Hg2SnPbS2 [Pm] | DFT (PBEsol) | energy of mixing from HgSnS and HgPbS in the P3m1 structure: -6.343 meV/atom